Relaxed structures from a DFT study of an O vacancy holding one H in amorphous In-Sb oxide (In:Sb = 5:1)

They can include metastable forms and reference structures, such as a clean host or a free molecule. Learned potentials proposed many of the starting structures, and made any amorphous part.

A periodic cell (In50O100Sb10), relaxed in r2SCAN:
160
Lattice="12.8477 0 0 0 12.8477 0 0 0 12.8477" pbc="T T T"
O 2.272 5.059 0.035
In 1.978 0.035 0.065
O 5.501 5.551 0.104
O 5.706 2.732 0.252
In 10.112 10.256 0.277
O 7.164 0.258 0.497
O 11.963 4.739 0.492
O 4.61 11.933 0.63
O 3.759 8.046 0.709
In 10.088 4.048 0.843
In 6.703 10.952 0.756
Sb 0.846 3.95 0.867
In 4.156 4.26 1.064
In 8.515 7.47 1.104
O 0.307 11.961 1.099
O 9.938 12.268 1.185
In 11.717 0.615 1.366
O 2.589 3.026 1.447
O 8.589 9.544 1.604
O 0.187 2.214 1.728
O 6.428 7.41 1.748
O 2.514 10.255 1.718
In 6.971 1.895 1.906
Sb 0.412 10.193 1.944
O 0.869 8.26 2.003
O 11.352 9.961 2.033
O 2.629 0.206 2.068
Sb 3.831 11.575 2.337
O 5.965 3.834 2.533
O 10.018 7.129 2.527
O 0.957 4.971 2.567
In 2.914 7.773 2.581
O 8.846 1.516 2.695
O 3.898 5.833 2.667
O 5.619 10.755 2.662
O 9.359 4.162 2.771
In 1.913 1.919 2.996
O 5.417 1.097 3.163
In 5.982 5.822 3.22
In 12.813 6.77 3.211
In 9.423 12.38 3.208
In 9.941 9.018 3.439
O 11.428 0.186 3.455
O 0.639 10.832 3.77
In 9.677 5.725 4.083
O 3.818 8.84 4.133
O 7.862 8.965 4.245
O 1.806 7.026 4.277
In 5.796 9.384 4.26
O 3.718 11.835 4.261
In 9.26 2.663 4.392
O 11.543 2.755 4.387
In 5.273 2.876 4.393
O 7.619 6.228 4.414
O 11.912 8.467 4.426
O 7.764 12.245 4.365
O 3.072 2.995 4.454
In 2.804 5.174 4.535
O 1.063 1.016 4.621
O 10.078 10.782 4.617
O 11.756 5.774 4.671
In 5.769 12.611 4.744
O 5.037 4.896 4.952
O 7.256 2.533 5.06
Sb 11.936 1.01 5.154
In 1.85 11.854 5.257
In 12.038 10.329 5.388
O 9.74 7.388 5.544
O 9.656 4.28 5.784
Sb 7.875 7.731 5.78
O 5.916 7.898 5.841
O 6.079 10.82 5.81
O 10.098 0.996 5.856
In 11.914 4.099 5.95
In 2.684 8.285 5.904
O 1.233 4.43 6.072
In 8.462 11.318 6.07
O 5.076 1.188 6.158
In 1.946 2.461 6.248
O 12.569 12.248 6.173
In 11.733 7.302 6.27
O 1.452 10.047 6.276
O 3.3 6.25 6.414
In 5.469 5.936 6.72
O 12.675 2.019 6.762
O 2.381 0.353 6.876
O 8.149 9.323 6.955
In 7.005 2.114 7.065
O 0.853 7.59 7.109
O 7.619 6.507 7.254
O 11.473 9.216 7.278
O 7.716 0.174 7.404
O 6.465 4.106 7.517
O 11.661 5.504 7.496
In 8.657 4.764 7.587
O 3.989 8.841 7.596
O 9.977 11.515 7.556
In 1.701 5.755 7.737
In 5.916 9.953 7.686
O 3.375 2.723 7.779
Sb 4.078 0.875 7.874
In 9.762 0.684 8.083
In 0.446 0.328 8.198
O 8.867 2.677 8.17
In 0.584 9.409 8.199
O 4.798 11.877 8.237
In 9.671 9.727 8.469
O 4.954 6.097 8.725
O 5.663 1.672 8.833
O 0.822 11.308 9.038
O 7.488 10.753 9.08
In 5.302 4.013 9.281
O 2.454 7.065 9.285
Sb 4.216 7.851 9.319
O 5.972 8.643 9.343
O 11.442 0.597 9.382
O 0.693 2.075 9.412
In 6.843 12.695 9.374
O 3.008 0.558 9.472
O 0.979 4.893 9.5
In 11.746 4.968 9.495
O 9.455 5.159 9.533
O 9.094 8.541 9.99
O 12.426 9.168 10.12
O 3.378 9.436 10.227
In 3.663 11.512 10.157
O 8.546 0.855 10.264
In 8.877 3.019 10.316
O 11.022 3.23 10.37
In 2.434 2.413 10.49
O 3.666 4.049 10.517
O 7.001 3.965 10.463
O 11.475 6.534 10.823
In 7.309 9.473 10.773
Sb 12.211 1.792 10.874
In 2.362 5.735 10.944
O 5.519 12.231 10.914
In 9.299 6.724 10.953
In 12.769 11.19 10.986
O 4.34 7.134 11.2
O 0.46 0.308 11.474
O 10.779 11.389 11.518
Sb 12.306 8.049 11.684
O 2.236 11.181 11.714
O 1.265 7.431 11.831
O 0.717 2.958 11.897
O 7.387 7.537 11.95
In 9.165 0.059 12.106
O 3.289 1.349 12.069
O 8.184 10.898 12.094
In 2.57 9.152 12.201
In 5.263 0.823 12.369
O 10.965 1.432 12.385
O 5.742 9.451 12.4
In 7.075 4.3 12.477
O 10.56 8.227 12.526
O 8.694 2.946 12.56
O 0.223 9.661 12.685
O 8.88 5.642 12.832
Sb 5.508 7.528 12.774

A periodic cell (HIn50O99Sb10, charge +1), relaxed in r2SCAN:
160
Lattice="12.8477 0 0 0 12.8477 0 0 0 12.8477" pbc="T T T"
O 2.244 5.062 0.034
In 1.974 0.038 0.073
O 5.494 5.577 0.114
O 5.667 2.77 0.213
In 10.106 10.244 0.268
O 7.146 0.287 0.459
O 11.95 4.746 0.523
O 4.589 11.957 0.628
O 3.767 8.06 0.706
In 6.638 10.997 0.682
Sb 0.829 3.937 0.864
In 10.065 4.07 0.855
In 4.122 4.281 1.042
In 8.518 7.483 1.118
O 0.314 11.961 1.114
O 9.926 12.275 1.148
In 11.716 0.597 1.361
O 2.574 3.013 1.429
O 8.632 9.547 1.633
O 0.167 2.196 1.728
O 6.428 7.441 1.747
O 2.526 10.253 1.734
In 6.932 1.956 1.836
Sb 0.422 10.184 1.936
O 0.868 8.254 1.999
O 11.354 9.993 2.045
O 2.627 0.208 2.082
Sb 3.837 11.585 2.346
O 5.95 3.835 2.525
O 10.035 7.137 2.534
O 0.966 4.935 2.581
In 2.927 7.788 2.575
O 8.78 1.575 2.671
O 3.893 5.833 2.654
O 5.646 10.786 2.653
O 9.326 4.184 2.779
In 1.897 1.925 2.994
O 5.45 1.084 3.148
In 9.309 12.474 3.092
In 5.979 5.828 3.2
In 12.822 6.737 3.195
In 9.988 9.028 3.437
O 11.328 0.098 3.472
O 0.657 10.819 3.767
In 9.667 5.742 4.088
O 3.878 8.817 4.128
In 5.854 9.402 4.242
O 1.815 7.029 4.258
O 7.948 9.042 4.301
O 3.747 11.832 4.272
In 9.234 2.682 4.393
O 11.498 2.711 4.372
In 5.269 2.872 4.387
O 3.067 2.984 4.449
O 7.606 6.304 4.397
O 11.924 8.434 4.419
O 7.864 12.082 4.399
In 2.804 5.166 4.512
O 1.016 0.994 4.591
H 10.277 10.601 4.645
O 11.756 5.75 4.663
In 5.825 12.631 4.722
O 5.059 4.9 4.937
O 7.241 2.45 5.056
Sb 11.894 0.97 5.152
In 1.865 11.867 5.239
In 12.162 10.251 5.418
O 9.762 7.369 5.571
O 9.63 4.282 5.773
Sb 7.907 7.759 5.808
O 6.103 10.853 5.829
O 10.068 0.978 5.875
In 11.895 4.07 5.935
O 5.953 7.986 5.895
In 2.697 8.268 5.875
O 5.075 1.178 6.148
O 1.215 4.427 6.061
In 1.917 2.459 6.235
O 12.546 12.214 6.163
In 11.753 7.254 6.276
O 1.457 10.038 6.26
In 8.325 11.343 6.259
O 3.314 6.237 6.387
O 12.649 1.995 6.746
In 5.485 5.954 6.704
O 2.358 0.36 6.856
O 8.232 9.314 6.993
In 6.989 2.146 7.081
O 0.872 7.561 7.091
O 7.617 6.504 7.247
O 11.541 9.192 7.286
O 7.7 0.208 7.432
O 6.458 4.126 7.516
O 11.603 5.465 7.492
In 8.682 4.782 7.602
O 3.931 8.839 7.597
O 9.968 11.508 7.556
In 1.738 5.73 7.727
In 5.82 9.948 7.686
O 3.36 2.731 7.752
Sb 4.059 0.884 7.855
In 9.766 0.703 8.095
In 0.449 0.312 8.199
O 8.861 2.692 8.172
In 0.669 9.359 8.234
O 4.745 11.88 8.223
In 9.788 9.687 8.464
O 4.909 6.095 8.702
O 5.638 1.677 8.828
O 7.402 10.772 9.029
O 0.855 11.289 9.037
In 5.282 4.026 9.272
O 2.418 7.079 9.282
Sb 4.191 7.843 9.321
O 5.952 8.617 9.32
O 2.976 0.579 9.449
O 11.44 0.565 9.386
O 0.666 2.07 9.405
In 6.805 12.71 9.39
O 0.983 4.879 9.484
In 11.748 4.955 9.495
O 9.452 5.17 9.556
O 9.105 8.561 9.984
O 12.421 9.164 10.114
In 3.612 11.528 10.137
O 8.534 0.861 10.244
O 3.351 9.443 10.203
In 8.864 3.032 10.322
O 11.007 3.215 10.356
O 6.985 3.974 10.447
In 2.407 2.431 10.473
O 3.649 4.058 10.514
In 7.301 9.479 10.723
O 11.492 6.531 10.82
Sb 12.194 1.781 10.874
In 2.34 5.739 10.942
O 5.475 12.236 10.916
In 9.313 6.745 10.964
In 12.769 11.187 10.98
O 4.321 7.141 11.198
O 0.445 0.304 11.485
O 10.772 11.373 11.507
Sb 12.312 8.048 11.685
O 2.225 11.18 11.723
O 1.273 7.444 11.833
O 0.689 2.965 11.891
O 7.385 7.563 11.944
In 9.167 0.043 12.062
O 3.256 1.358 12.05
O 8.168 10.89 12.079
In 2.587 9.155 12.192
In 5.228 0.855 12.341
O 10.945 1.42 12.379
O 5.713 9.467 12.355
In 7.06 4.342 12.451
O 10.562 8.22 12.522
O 8.665 2.973 12.569
O 0.206 9.667 12.689
O 8.87 5.666 12.837
Sb 5.511 7.549 12.764

A periodic cell (HIn50O99Sb10, charge +1), relaxed in HSE06:
160
Lattice="12.8477 0 0 0 12.8477 0 0 0 12.8477" pbc="T T T"
In 1.97 0.012 0.058
O 5.49 5.574 0.105
O 5.67 2.775 0.234
In 10.117 10.236 0.294
O 11.942 4.682 0.433
O 7.125 0.294 0.486
O 4.589 11.967 0.642
O 3.764 8.064 0.701
In 6.607 11.027 0.666
Sb 0.818 3.927 0.841
In 10.057 4.128 0.866
In 4.114 4.307 1.058
In 8.494 7.483 1.127
O 0.32 11.955 1.114
O 9.922 12.289 1.171
In 11.727 0.591 1.353
O 2.567 3.052 1.45
O 8.666 9.521 1.639
O 0.178 2.192 1.718
O 6.418 7.419 1.733
O 2.527 10.273 1.741
In 6.907 1.952 1.857
Sb 0.44 10.182 1.926
O 0.899 8.27 2.034
O 11.383 9.979 2.037
O 2.64 0.219 2.06
Sb 3.826 11.587 2.345
O 5.944 3.838 2.546
O 0.909 4.965 2.51
O 10.007 7.133 2.535
In 2.948 7.786 2.583
O 8.73 1.598 2.724
O 3.906 5.836 2.672
O 5.624 10.788 2.656
O 9.377 4.188 2.8
In 1.907 1.923 2.981
In 9.3 12.517 3.108
O 5.458 1.098 3.187
In 5.985 5.822 3.215
In 0.01 6.743 3.217
In 9.987 9.022 3.417
O 11.314 0.14 3.471
O 0.655 10.829 3.748
In 9.685 5.751 4.097
O 3.868 8.823 4.138
O 1.847 7.003 4.266
O 7.933 9.034 4.291
In 5.841 9.408 4.25
O 3.73 11.842 4.256
In 9.233 2.709 4.421
O 11.503 2.724 4.404
In 5.282 2.878 4.406
O 3.074 2.992 4.444
O 7.625 6.3 4.369
O 11.925 8.427 4.416
O 7.862 12.085 4.413
O 1.02 1.002 4.579
In 2.848 5.168 4.563
H 10.283 10.591 4.608
O 11.767 5.766 4.669
In 5.81 12.616 4.723
O 5.062 4.904 4.96
Sb 11.903 0.982 5.149
O 7.245 2.506 5.104
In 1.855 11.868 5.232
In 12.16 10.254 5.372
O 9.753 7.376 5.573
O 9.648 4.299 5.8
Sb 7.896 7.748 5.779
O 5.95 7.938 5.835
O 6.086 10.845 5.838
O 10.092 0.997 5.886
In 11.915 4.089 5.933
In 2.704 8.267 5.889
O 1.232 4.416 6.066
O 12.534 12.211 6.125
O 5.084 1.144 6.159
In 1.927 2.445 6.22
O 1.452 10.039 6.24
In 11.746 7.264 6.272
In 8.29 11.343 6.271
O 3.306 6.239 6.422
O 12.676 1.977 6.739
In 5.483 5.96 6.721
O 2.358 0.336 6.853
O 8.194 9.303 6.975
In 6.97 2.136 7.104
O 0.867 7.592 7.101
O 7.615 6.488 7.206
O 11.514 9.199 7.259
O 7.704 0.212 7.448
O 6.449 4.12 7.539
O 11.679 5.48 7.489
In 8.649 4.763 7.608
O 3.962 8.814 7.596
O 9.925 11.497 7.557
O 3.359 2.688 7.719
In 1.688 5.747 7.726
In 5.803 9.973 7.714
Sb 4.054 0.862 7.853
In 9.766 0.703 8.073
In 0.437 0.324 8.188
O 8.844 2.682 8.193
In 0.615 9.402 8.194
O 4.73 11.867 8.235
In 9.748 9.662 8.422
O 4.966 6.115 8.721
O 5.629 1.652 8.819
O 7.379 10.782 9.046
O 0.787 11.304 9.015
In 5.298 4.048 9.294
O 2.465 7.035 9.283
Sb 4.206 7.838 9.328
O 5.946 8.643 9.336
O 11.428 0.588 9.367
O 0.678 2.046 9.416
In 6.819 12.725 9.409
O 2.993 0.559 9.452
O 0.949 4.9 9.478
In 11.725 4.964 9.496
O 9.447 5.178 9.544
O 9.099 8.567 9.973
O 12.45 9.172 10.111
O 3.362 9.438 10.196
In 3.647 11.526 10.162
O 8.527 0.858 10.282
In 8.877 3.021 10.338
O 11.019 3.207 10.344
In 2.415 2.393 10.482
O 6.99 3.948 10.463
O 3.625 4.037 10.456
In 7.306 9.48 10.734
O 11.479 6.56 10.79
Sb 12.199 1.772 10.866
In 2.318 5.71 10.919
O 5.483 12.268 10.928
In 9.315 6.756 10.958
In 12.767 11.18 10.976
O 4.338 7.156 11.204
O 0.441 0.285 11.472
O 10.786 11.352 11.542
Sb 12.317 8.057 11.662
O 2.246 11.163 11.716
O 1.258 7.426 11.815
O 0.7 2.921 11.89
O 7.373 7.568 11.942
In 9.2 0.006 12.055
O 3.254 1.339 12.062
O 8.163 10.889 12.103
In 2.579 9.125 12.161
In 5.224 0.868 12.363
O 10.959 1.381 12.356
O 5.728 9.464 12.375
In 7.056 4.34 12.452
O 10.597 8.236 12.508
O 8.688 3.026 12.568
O 0.244 9.648 12.685
O 2.238 5.027 12.844
O 8.864 5.7 12.833
Sb 5.511 7.551 12.763

A periodic cell (In50O100Sb10), relaxed in HSE06:
160
Lattice="12.8477 0 0 0 12.8477 0 0 0 12.8477" pbc="T T T"
In 1.977 0.01 0.05
O 5.495 5.545 0.096
O 5.717 2.728 0.272
In 10.122 10.249 0.3
O 11.956 4.679 0.414
O 7.155 0.256 0.518
O 4.624 11.941 0.647
O 3.754 8.05 0.703
Sb 0.834 3.941 0.845
In 6.684 10.967 0.751
In 10.078 4.111 0.857
In 4.15 4.284 1.085
In 8.484 7.474 1.113
O 0.317 11.958 1.107
O 9.94 12.28 1.202
In 11.729 0.611 1.355
O 2.582 3.066 1.469
O 8.608 9.53 1.604
O 0.2 2.21 1.718
O 6.413 7.386 1.734
O 2.517 10.278 1.733
In 6.949 1.883 1.921
Sb 0.429 10.193 1.938
O 2.65 0.219 2.043
O 0.897 8.28 2.04
O 11.378 9.952 2.025
Sb 3.828 11.58 2.336
O 0.903 5.002 2.499
O 9.979 7.137 2.532
O 5.952 3.838 2.551
In 2.936 7.775 2.59
O 8.799 1.534 2.744
O 3.908 5.839 2.687
O 5.6 10.748 2.664
O 9.404 4.169 2.792
In 1.925 1.916 2.982
O 5.427 1.106 3.198
In 5.983 5.815 3.237
In 0 6.779 3.233
In 9.415 12.416 3.218
In 9.933 9.024 3.42
O 11.413 0.227 3.452
O 0.632 10.839 3.759
In 9.691 5.738 4.09
O 3.817 8.835 4.146
O 7.851 8.967 4.247
O 3.708 11.845 4.246
O 1.835 7.003 4.282
In 5.788 9.393 4.274
In 9.258 2.685 4.416
O 11.549 2.768 4.417
In 5.284 2.879 4.41
O 3.076 3.003 4.449
O 7.633 6.234 4.386
O 11.9 8.469 4.428
O 7.758 12.232 4.376
O 1.067 1.021 4.605
In 2.842 5.176 4.581
O 10.07 10.785 4.59
O 11.763 5.796 4.676
In 5.765 12.604 4.753
O 5.044 4.896 4.976
Sb 11.947 1.021 5.148
O 7.257 2.562 5.102
In 12.023 10.339 5.347
In 1.844 11.85 5.252
O 9.73 7.387 5.553
O 9.666 4.294 5.802
Sb 7.866 7.72 5.758
O 5.917 7.858 5.792
O 6.061 10.814 5.82
O 10.122 1.012 5.862
In 11.93 4.121 5.944
In 2.693 8.285 5.918
O 1.245 4.422 6.08
In 8.454 11.301 6.062
O 12.56 12.245 6.138
O 5.08 1.16 6.169
In 1.953 2.45 6.234
In 11.722 7.315 6.27
O 1.464 10.047 6.265
O 3.294 6.252 6.441
In 5.469 5.942 6.737
O 12.701 2 6.753
O 2.381 0.33 6.871
O 8.123 9.31 6.941
In 6.988 2.108 7.088
O 0.846 7.614 7.116
O 7.616 6.488 7.217
O 11.451 9.226 7.258
O 7.722 0.181 7.417
O 6.457 4.102 7.54
O 11.701 5.514 7.493
In 8.638 4.749 7.593
O 4.02 8.814 7.597
O 9.938 11.504 7.553
O 3.37 2.681 7.747
In 1.665 5.772 7.735
In 5.905 9.975 7.708
Sb 4.072 0.855 7.871
In 9.763 0.686 8.056
In 0.437 0.339 8.187
O 8.855 2.671 8.188
In 0.543 9.445 8.162
O 4.788 11.867 8.246
In 9.633 9.712 8.444
O 4.998 6.114 8.741
O 5.652 1.651 8.823
O 0.758 11.322 9.018
O 7.473 10.758 9.093
In 5.317 4.031 9.301
O 2.494 7.029 9.286
Sb 4.23 7.847 9.326
O 11.431 0.619 9.36
O 0.704 2.05 9.425
O 5.964 8.667 9.359
In 6.856 12.706 9.384
O 3.021 0.539 9.472
O 0.947 4.917 9.489
In 11.724 4.977 9.495
O 9.449 5.167 9.528
O 9.087 8.545 9.984
O 12.456 9.175 10.116
O 3.387 9.432 10.217
In 3.695 11.509 10.175
O 8.535 0.854 10.301
In 8.891 3.007 10.331
O 11.034 3.221 10.354
In 2.442 2.377 10.5
O 7.005 3.939 10.477
O 3.64 4.028 10.458
O 11.466 6.563 10.796
In 7.312 9.473 10.784
Sb 12.213 1.782 10.867
In 2.339 5.708 10.921
O 5.526 12.26 10.917
In 9.301 6.734 10.95
In 12.762 11.184 10.978
O 4.354 7.148 11.204
O 0.452 0.288 11.467
O 10.788 11.367 11.545
Sb 12.313 8.06 11.662
O 2.262 11.166 11.71
O 1.252 7.418 11.814
O 0.724 2.917 11.896
O 7.372 7.54 11.95
In 9.188 0.021 12.099
O 3.291 1.328 12.077
O 8.181 10.891 12.114
In 2.564 9.126 12.171
In 5.264 0.827 12.385
O 10.974 1.393 12.36
O 5.756 9.445 12.42
In 7.069 4.296 12.476
O 10.598 8.244 12.516
O 8.717 3.002 12.559
O 0.258 9.648 12.682
O 2.262 5.025 12.845
O 8.872 5.678 12.831
Sb 5.505 7.528 12.772

A periodic cell (HIn50O99Sb10, net moment 1 μB), relaxed in r2SCAN:
160
Lattice="12.8477 0 0 0 12.8477 0 0 0 12.8477" pbc="T T T"
O 2.365 4.73 0.077
In 1.646 0.364 0.246
O 5.517 2.634 0.211
O 5.652 5.486 0.198
O 3.746 7.902 0.467
O 8.324 2.742 0.607
O 6.823 0.107 0.733
O 4.817 10.851 0.749
In 10.192 3.898 0.765
In 6.904 10.707 0.772
O 9.916 12.265 0.8
O 12.143 4.742 0.9
Sb 0.979 3.661 1.028
In 4.198 4.145 1.084
In 8.563 7.216 1.063
O 0.364 11.91 1.304
O 8.579 9.402 1.408
O 3.444 0.031 1.501
In 11.615 0.42 1.466
O 0.386 1.816 1.499
O 6.329 7.707 1.54
O 2.387 10.124 1.484
O 2.715 2.801 1.674
Sb 0.368 10.014 1.829
O 11.277 10.035 1.802
O 0.693 8.041 1.924
In 6.856 1.905 1.992
In 2.845 7.771 2.332
O 10.437 7.198 2.372
Sb 3.915 11.076 2.424
O 5.957 3.808 2.503
In 12.474 6.314 2.474
O 3.914 5.806 2.585
O 1.108 4.773 2.696
O 9.956 4.127 2.791
O 8.026 6.152 2.805
In 6.017 5.957 2.918
O 8.69 1.244 2.958
In 9.928 9.139 3.148
O 5.899 11.147 3.132
In 2.997 1.412 3.163
O 5.307 1.297 3.393
O 3.979 9.362 3.381
O 11.428 12.846 3.567
O 0.734 10.387 3.679
H 9.299 10.826 3.698
O 3.343 12.232 3.913
In 9.695 5.883 3.961
O 2.012 7.173 4.126
In 9.337 12.524 4.122
In 9.363 2.769 4.248
In 2.59 5.146 4.258
O 1.214 1.308 4.402
O 8.018 8.556 4.427
O 11.556 2.644 4.452
O 3.41 3.118 4.484
In 5.543 3.168 4.534
O 11.839 6.041 4.503
In 5.922 9.439 4.486
O 5.841 5.177 4.843
In 5.787 12.644 4.768
O 11.07 8.967 4.915
Sb 12.237 0.938 5.1
O 7.455 2.531 5.134
O 7.701 12.217 5.388
O 4.988 7.938 5.511
In 12.524 10.277 5.478
O 9.679 4.398 5.586
In 11.918 4.26 5.689
In 2.711 11.476 5.686
O 10.328 0.735 5.85
O 1.162 4.396 5.83
In 2.875 8.002 5.806
O 4.809 10.974 5.806
In 2 2.517 5.998
O 9.796 6.872 6.122
O 0.018 12.204 6.147
O 1.675 9.861 6.247
O 5.296 1.271 6.284
O 3.295 5.867 6.274
In 11.869 7.376 6.272
Sb 8.442 8.287 6.321
In 5.424 6.127 6.583
O 7.032 9.724 6.559
O 2.591 0.44 6.707
O 12.825 1.875 6.802
O 1.046 7.424 6.947
O 7.408 6.815 6.996
In 7.147 2.225 7.154
In 8.658 5.066 7.32
In 8.132 11.419 7.263
O 11.997 5.452 7.419
O 6.59 4.238 7.543
O 11.994 9.252 7.486
O 3.328 2.929 7.581
In 1.71 5.537 7.661
O 3.529 8.87 7.777
In 5.304 10.188 7.758
Sb 4.102 1.163 7.852
O 9.132 2.857 7.922
O 10.076 11.493 7.914
In 10.053 0.832 7.965
In 0.822 0.356 8.12
O 7.905 0.51 8.061
In 1.222 9.103 8.336
O 4.518 12.101 8.326
O 4.803 6.157 8.573
O 5.58 1.882 8.939
O 6.998 11.021 9.036
O 5.847 8.649 9.125
In 10.707 9.847 9.093
O 1.19 11.348 9.071
O 9.481 5.277 9.24
O 2.739 0.906 9.265
In 5.361 4.199 9.313
In 11.785 4.975 9.417
O 2.297 7.101 9.366
Sb 4.122 7.826 9.399
O 1.066 4.66 9.49
O 0.299 1.841 9.577
O 9.076 8.59 9.601
In 6.682 0.125 9.827
O 10.509 1.123 9.961
In 8.953 3.126 9.987
O 12.809 9.07 10.078
In 3.284 11.816 10.063
O 3.356 9.525 10.272
In 2.158 2.65 10.423
O 3.636 4.103 10.44
O 7.142 4.172 10.44
O 11.431 6.721 10.448
In 7.315 9.445 10.498
O 10.935 3.597 10.748
In 9.297 6.756 10.779
O 7.912 1.433 10.892
O 10.971 10.831 10.923
Sb 11.91 1.889 11.111
In 2.323 5.727 11.054
O 4.429 6.855 11.081
In 0.194 11.113 11.063
O 5.121 12.344 11.05
Sb 12.353 7.978 11.642
O 12.704 0.245 11.817
O 7.515 7.451 11.839
O 2.204 11.449 11.811
O 2.971 1.398 11.936
O 0.57 2.995 11.934
O 8.111 10.847 11.902
O 5.697 9.248 11.956
O 0.918 6.866 12.115
O 10.53 8.196 12.339
In 3.436 9.753 12.362
In 7.08 4.084 12.47
In 8.735 0.728 12.622
O 9.013 5.415 12.643
Sb 5.574 7.417 12.621
O 0.19 9.595 12.639
In 4.818 0.7 12.694
O 10.785 1.917 12.799
In 10.044 10.309 12.787

A periodic cell (HIn50O99Sb10, net moment 1 μB), relaxed in HSE06:
160
Lattice="12.8477 0 0 0 12.8477 0 0 0 12.8477" pbc="T T T"
O 2.362 4.702 0.06
O 5.52 2.624 0.24
O 5.641 5.468 0.194
In 1.661 0.338 0.252
O 3.777 7.909 0.472
O 8.323 2.724 0.623
O 6.849 0.1 0.721
In 6.91 10.688 0.695
In 10.192 3.883 0.788
O 4.835 10.848 0.773
O 9.952 12.28 0.761
O 12.143 4.71 0.926
Sb 0.983 3.652 1.025
In 4.192 4.139 1.088
In 8.549 7.204 1.081
O 0.366 11.89 1.283
O 8.579 9.4 1.386
O 3.465 0.03 1.511
In 11.639 0.413 1.452
O 0.401 1.809 1.48
O 6.339 7.656 1.534
O 2.401 10.139 1.48
O 2.712 2.813 1.702
Sb 0.383 9.992 1.791
O 11.297 10.01 1.753
O 0.722 8.028 1.919
In 6.853 1.88 2.005
In 2.869 7.757 2.331
O 10.432 7.203 2.367
Sb 3.919 11.084 2.437
O 5.976 3.793 2.513
In 12.483 6.313 2.457
O 3.922 5.789 2.575
O 1.117 4.782 2.68
O 9.951 4.117 2.805
O 8.026 6.157 2.831
In 6.024 5.926 2.911
O 8.653 1.252 3.023
In 9.949 9.157 3.114
In 2.989 1.411 3.177
O 5.841 11.183 3.18
O 3.996 9.352 3.348
O 5.299 1.298 3.42
O 11.424 0.057 3.561
O 0.709 10.355 3.631
H 9.326 10.854 3.655
O 3.259 12.211 3.894
In 9.707 5.887 3.951
O 2.059 7.163 4.126
In 9.356 12.536 4.152
In 9.337 2.793 4.271
In 2.591 5.138 4.259
O 1.199 1.352 4.411
O 7.951 8.608 4.407
O 11.517 2.644 4.536
O 3.404 3.119 4.499
In 5.534 3.177 4.532
O 11.844 6.058 4.485
In 5.88 9.458 4.498
O 5.755 5.195 4.84
In 5.804 12.654 4.791
O 11.073 8.992 4.886
Sb 12.241 0.939 5.122
O 7.435 2.58 5.172
In 12.534 10.282 5.428
O 7.711 12.202 5.388
O 9.66 4.428 5.587
O 4.958 7.998 5.592
In 11.912 4.298 5.676
In 2.708 11.491 5.703
In 2.853 7.999 5.826
O 4.793 10.991 5.812
O 10.359 0.683 5.886
O 1.151 4.396 5.853
In 1.994 2.521 6.018
O 9.77 6.922 6.049
O 0.048 12.189 6.094
O 1.673 9.86 6.216
O 5.302 1.245 6.309
O 3.274 5.878 6.293
In 11.835 7.402 6.264
Sb 8.395 8.292 6.268
In 5.4 6.151 6.586
O 7.023 9.728 6.585
O 2.592 0.432 6.729
O 0.004 1.83 6.824
O 7.4 6.805 6.943
O 1.018 7.432 6.953
In 7.129 2.235 7.177
In 8.639 5.073 7.31
In 8.105 11.421 7.272
O 11.913 5.485 7.392
O 11.97 9.259 7.478
O 3.336 2.893 7.576
O 6.589 4.246 7.574
In 1.698 5.561 7.661
O 3.479 8.89 7.826
In 5.277 10.178 7.75
Sb 4.107 1.144 7.862
O 9.118 2.85 7.94
O 10.027 11.474 7.932
In 10.035 0.818 7.987
O 7.896 0.514 8.05
In 0.847 0.365 8.15
In 1.191 9.13 8.298
O 4.498 12.079 8.325
O 4.813 6.183 8.579
O 5.581 1.87 8.939
O 6.973 11.042 9.041
O 5.827 8.666 9.123
In 10.688 9.855 9.084
O 1.188 11.352 9.069
O 9.424 5.3 9.244
O 2.779 0.887 9.293
In 5.348 4.23 9.324
In 11.758 4.998 9.387
O 2.318 7.096 9.4
Sb 4.115 7.837 9.423
O 1.015 4.718 9.454
O 0.374 1.858 9.595
O 9.068 8.603 9.619
In 6.706 0.146 9.833
O 10.669 0.975 9.918
In 8.913 3.192 9.975
O 0.003 9.058 10.063
In 3.32 11.799 10.075
O 3.419 9.533 10.325
O 3.594 4.112 10.395
O 11.409 6.736 10.421
In 2.19 2.612 10.467
O 7.093 4.137 10.484
In 7.31 9.458 10.47
O 10.931 3.537 10.627
O 8.015 1.417 10.848
In 9.297 6.783 10.787
O 11.016 10.771 10.926
In 2.267 5.704 11.036
Sb 11.936 1.875 11.081
O 4.468 6.868 11.085
In 0.217 11.111 11.059
O 5.145 12.384 11.054
Sb 12.353 7.984 11.605
O 12.746 0.249 11.807
O 2.226 11.449 11.804
O 0.562 3.004 11.931
O 7.524 7.409 11.86
O 8.14 10.836 11.869
O 2.984 1.404 11.984
O 5.765 9.245 11.994
O 0.856 6.82 12.099
O 10.558 8.197 12.322
In 3.458 9.759 12.393
In 7.085 4.083 12.511
In 8.758 0.748 12.621
Sb 5.592 7.402 12.62
O 0.234 9.568 12.617
In 4.829 0.698 12.713
O 9.019 5.388 12.664
O 10.801 1.934 12.761
In 10.052 10.306 12.769
